[PBEsol+DMFT] V2AuCuAg4Te8 [I-4m2, tetragonal]: maximum long-time d-shell magnetic moment in the paramagnetic phase = 0.130 Bohr magnetons, instantaneous d-shell moment (maximum over sites) = 1.874 Bohr magnetons
[PBEsol+DMFT] FeSc3C3 [Cmcm, orthorhombic], Pt dopant on a Fe site (Pt_Fe), substituted fraction x = 1/4: maximum long-time d-shell magnetic moment in the paramagnetic phase = 0.671 Bohr magnetons, instantaneous d-shell moment (maximum over sites) = 1.820 Bohr magnetons
[PBEsol+DMFT] wolframite-type magnesium tungsten oxide [P2/c, monoclinic], Mn dopant on a Mg site (Mn_Mg), substituted fraction x = 1/4: maximum long-time d-shell magnetic moment in the paramagnetic phase = 4.761 Bohr magnetons, instantaneous d-shell moment (maximum over sites) = 4.787 Bohr magnetons
[PBEsol+DMFT] (11-20) VTa3N4 surface [P-6m2, hexagonal], 7.2 Å thick: maximum long-time d-shell magnetic moment in the paramagnetic phase = 0.896 Bohr magnetons, instantaneous d-shell moment (maximum over sites) = 1.909 Bohr magnetons, ratio of the quasiparticle effective mass to the band mass = 1.392
[PBEsol+DMFT] (110) Al5NiCo2Ir2 surface [P2/m, monoclinic], 7.9 Å thick: maximum long-time d-shell magnetic moment in the paramagnetic phase = 0.499 Bohr magnetons, instantaneous d-shell moment (maximum over sites) = 1.400 Bohr magnetons, ratio of the quasiparticle effective mass to the band mass = 1.419
[PBEsol+DMFT] FeCo3Ni8 [P-31m], (10-10) surface, 3.7 Å film: maximum long-time d-shell magnetic moment in the paramagnetic phase = 2.580 Bohr magnetons, instantaneous d-shell moment (maximum over sites) = 2.756 Bohr magnetons
[PBEsol+DMFT] Ti3VC2N2 [P4/mmm], neutral Ti vacancy (next to 4 C and 2 N), 32-atom cell: maximum long-time d-shell magnetic moment in the paramagnetic phase = 0.220 Bohr magnetons, instantaneous d-shell moment (maximum over sites) = 1.743 Bohr magnetons
[PBEsol+DMFT] Mn2PAs [Pmn21, orthorhombic]: maximum long-time d-shell magnetic moment in the paramagnetic phase = 1.254 Bohr magnetons, instantaneous d-shell moment (maximum over sites) = 2.226 Bohr magnetons, ratio of the quasiparticle effective mass to the band mass = 2.585
[PBEsol+DMFT] (0001) Al4Pt2Ti surface [R-3m, rhombohedral], 13.8 Å thick: maximum long-time d-shell magnetic moment in the paramagnetic phase = 0.541 Bohr magnetons, instantaneous d-shell moment (maximum over sites) = 1.721 Bohr magnetons, ratio of the quasiparticle effective mass to the band mass = 1.395
[PBEsol+DMFT] TaMn2Ge [P4/mmm], Hf substituting for Ta, 1 in 8: maximum long-time d-shell magnetic moment in the paramagnetic phase = 0.606 Bohr magnetons, instantaneous d-shell moment (maximum over sites) = 1.944 Bohr magnetons
[PBEsol+DMFT] Al4NiCo3 [P4/mmm, tetragonal]: maximum long-time d-shell magnetic moment in the paramagnetic phase = 0.230 Bohr magnetons, instantaneous d-shell moment (maximum over sites) = 1.326 Bohr magnetons
[PBEsol+DMFT] SrNi4O8 [R-3m], Pt substituting for Ni (site 1 of 2), 1 in 8: maximum long-time d-shell magnetic moment in the paramagnetic phase = 1.762 Bohr magnetons, instantaneous d-shell moment (maximum over sites) = 1.834 Bohr magnetons